We ran r2SCAN on diffusion of the Si vacancy in bulk MnP-type NiSi (remark: not checked against measurements) and found that its E_mig is 0.96 eV.
When an adsorbed Al atom on the Ca termination of I4/mmm Al₄Ca(001) (bulk-truncated surface, most stable termination) is calculated with PBEsol (remark: the same calculation in r2SCAN missed its lab check on pure metals' adatoms; this ideal face wouldn't be stable in equilibrium), the energy barrier to migration is 0.36 eV and the activation energy for diffusion (formation + migration), stoichiometric crystal at 300 °C is 1.40 eV.
We ran r2SCAN on the Ti adatom on TiSi(001) (FeB-type, Si/Ti-terminated) (bulk-truncated surface, most stable termination) (remark: this method missed its lab check on pure metals' adatoms; its lowest form is Ti on Si's site plus Si adatom; a lower path may exist; may include the magnetism of the slab's underside; uses lower magnetic states in which it wasn't relaxed; this ideal face wouldn't be stable in equilibrium) and found that its migration barrier across [010] is 2.34 eV, its diffusion activation energy Q = E_f + Em across [010], stoichiometric crystal at 300 °C is 3.84 eV and its ETS − E(lowest metastable state) on the migration path across [010] is 2.14 eV.
We ran RPBE on r²SCAN geometries on Ag migration by the vacancy mechanism in TaN (P-6m2) (on N's site, paired with a vacancy of N) (remark: not checked against measurements; an upper bound; activation energies built on it missed their lab check) and found that its migration barrier within the (001) plane is 3.52 eV, its upper bound on the barrier to 3D long-range migration, Em is 4.21 eV and its peak energy of the highest impurity–vacancy exchange step, measured from the most strongly bound impurity–vacancy pair is 1.23 eV.
When the Li adatom on Al/Li-terminated L12 Al3Li(111) (top atoms shifted to the lowest form found in the cut's own cell) is calculated with PBEsol (remark: the same calculation in r2SCAN missed its lab check on pure metals' adatoms; this form of the face wouldn't be stable in equilibrium), the migration barrier along [10-1] is 0.27 eV and the migration barrier across [10-1] is 0.28 eV.
We ran RPBE on a vacant Lu site on the Lu/Si-terminated (001) facet of LuSi (structure type CrB) (unreconstructed surface) (remark: the same calculation in r2SCAN missed its lab check on pure metals' adatoms; a lower path may exist; this ideal face wouldn't be stable in equilibrium) and found that its migration barrier across [100] is 2.61 eV and its diffusion activation energy Q = E_f + Em across [100], stoichiometric crystal at 300 °C is 3.46 eV.
When Geᵢ migration in β-gallium oxide (path: the lowest for long-range travel along one line, charge +2) is calculated with r2SCAN (remark: not checked against measurements), the E_mig is 0.82 eV.
When Co migration by the vacancy mechanism in TiSi2 (Fddd) (on Ti's site, paired with a vacancy of Ti, axes a < b < c) is calculated with RPBE on r²SCAN geometries (remark: not checked against measurements; a structure wasn't relaxed in its final electronic state; an upper bound; activation energies built on it missed their lab check), the migration energy along [011] is 3.92 eV, the upper bound on the barrier to 3D long-range migration, Em is 3.93 eV and the peak energy of the highest impurity–vacancy exchange step, measured from the most strongly bound impurity–vacancy pair is 2.37 eV.
When Mg migration by the interstitial mechanism in WSi2 (I4/mmm) is calculated with PBEsol on r²SCAN geometries (remark: not checked against measurements), the migration barrier within the (001) plane is 2.56 eV and the upper bound on the barrier to 3D long-range migration, Em is 3.88 eV.
When the Cu vacancy on Al-terminated D513 Cu2Al3(0001) (top atoms rearranged into the most stable geometry found in the bulk-terminated surface cell) is calculated with RPBE (remark: the same calculation in r2SCAN missed its lab check on pure metals' adatoms; its lowest form is Al vacancy plus Al on Cu's site; a lower path may exist; this form of the face wouldn't be stable in equilibrium), the energy barrier to migration is 1.35 eV, the activation energy for diffusion (formation + migration), stoichiometric crystal at 300 °C is 1.89 eV and the saddle-point energy relative to the unreconstructed defect is 1.05 eV.
When Moᵢ migration in zirconium nitride (Fm-3m) is calculated with PBEsol on r²SCAN geometries (remark: not checked against measurements), the activation energy for migration in three dimensions is 1.54 eV and the dissolution energy of Mo at the rate-limiting saddle point (reference: bulk molybdenum) is 11.32 eV.
When vacancy-assisted diffusion of substitutional Cu on Ru sites in hcp ruthenium (P6₃/mmc) (path: the lowest for long-range travel) is calculated with RPBE, the E_mig is 1.92 eV.
We ran RPBE on Ni migration by the vacancy mechanism in Ag (Fm-3m) (path: the lowest for long-range travel, on Ag's site, paired with a vacancy of Ag) and found that its E_mig is 0.83 eV.
When the W self-adatom on the (211) face of BCC W (unreconstructed surface) is calculated with PBEsol (remark: the same calculation in r2SCAN missed its lab check), the migration barrier along [-111] is 0.82 eV, the activation energy for diffusion parallel to [-111] (sum of formation and migration energies) is 1.98 eV, the migration barrier across [-111] is 1.81 eV and the defect formation energy plus migration barrier across [-111] is 2.97 eV.
When Pd migration by the interstitial mechanism in zinc-blende SiGe (F-43m) (an ordered alloy, path: the lowest for long-range travel, charge 0) is calculated with r2SCAN (remark: not checked against measurements), the E_mig is 0.32 eV, the migration volume (positive if pressure raises the barrier) is -0.5 Å^3, the strain derivative of the migration barrier for biaxial strain in the (001) plane (tensile positive), minimum over orientations is 2 meV/%, the strain derivative of the migration barrier for biaxial strain in the (001) plane (tensile positive), maximum over orientations is 7 meV/%, the lowest (signed) strain coefficient of the migration energy among orientations, under uniaxial tension along [110] is -12 meV/% and the largest (most positive) strain coefficient of the migration energy among orientations, under uniaxial tension along [110] is 19 meV/%.
When the Ti adatom on Al/Ti-terminated D022 Al3Ti(112) (unreconstructed surface) is calculated with RPBE (remark: the same calculation in r2SCAN missed its lab check on pure metals' adatoms; its lowest form is Ti on Al's site plus Al adatom; uses lower magnetic states in which it wasn't relaxed; this ideal face wouldn't be stable in equilibrium), the migration barrier across [11-1] is 1.04 eV, the diffusion activation energy Q = E_f + Em across [11-1], stoichiometric crystal at 300 °C is 2.88 eV and the ETS − E(lowest metastable state) on the migration path across [11-1] is 0.48 eV.